* LiEuGdS3 (C2/m): hybrid DFT (HSE06) computed least direct gap 0.79 eV
* RbKZrBr6 (P-31c): r2SCAN + spin-orbit coupling valence spin splitting 0.00 meV, valence spin splitting coefficient α 0.00 eV Å, conduction spin splitting 0.00 meV, conduction spin splitting coefficient α 0.00 eV Å
* Cu2MnAlSe4 (I-42m): DFT (r2SCAN) nearest neighbours (Al–Se) 2.40 Å, nearest neighbours (Cu–Se) 2.41 Å, nearest neighbours (Mn–Se) 2.50 Å
* Ba5Sr2MgZn2 (P4/mbm): DFT (r2SCAN) formation energy -0.1 eV per atom
* ZrNiAl4 (Cmcm): DFT (r2SCAN) permittivity at 633 nm (ε1) 6.9, permittivity at 633 nm (ε2) 27
* 2H-TaS2: r2SCAN+rVV10 nearest neighbours (Ta–S) 2.47 Å
* RbLiPuCl5 (C2/c): hybrid DFT (HSE06) computed least direct gap 3.53 eV
* Ti2IrPdCu2Al2 (P-4m2): DFT (r2SCAN) volume 14 Å³ per atom
* HfPdZn11 (C2/m): DFT (r2SCAN) field gradient Vzz (Hf) -4.41 ×10²¹ V/m², field gradient's asymmetry (Hf) 0.49, quadrupole coupling size (Hf) 359 MHz, highest NQR line (Hf) 75.0 MHz, field gradient Vzz (Pd) -1.66 ×10²¹ V/m², field gradient's asymmetry (Pd) 0.25
* Sc4AuPSe2 (P2/m): DFT (r2SCAN) permittivity at 633 nm (ε1) 2.7, permittivity at 633 nm (ε2) 8.9
* WNi5Cu2 (I4/mmm): DFT (r2SCAN) field gradient Vzz (W) -2.37 ×10²¹ V/m², field gradient's asymmetry (W) 0.00, field gradient Vzz (Cu) -0.02 ×10²¹ V/m²
* Sr2Mg6Ge3 (P-62m): DFT (r2SCAN) interband ε2 (3 eV) 18, interband ε2 (5 eV) 3.9
* Cs2HgI2Br2 (P2_1/m): r2SCAN+rVV10 nearest neighbours (Hg–Br) 2.70 Å, nearest neighbours (Hg–I) 2.75 Å, nearest neighbours (Cs–Br) 3.61 Å
* Zr4IrCu3 (R-3m): DFT (r2SCAN) nearest neighbours (Zr–Cu) 2.73 Å, nearest neighbours (Zr–Ir) 2.81 Å
* La2Ag7Al3 (P2/m): DFT (r2SCAN) interband ε2 (0.5 eV) 90, interband ε2 (0.75 eV) 49, interband ε2 (1 eV) 30, interband ε2 (1.25 eV) 24, interband ε2 (1.5 eV) 16, interband ε2 (2 eV) 13
* YPtCuSn2 (I-4m2): DFT (r2SCAN) absorption of a small sphere in water (400 to 700 nm) 17 μm²/μm³, absorption of a small sphere in water (700 to 1350 nm) 7.5 μm²/μm³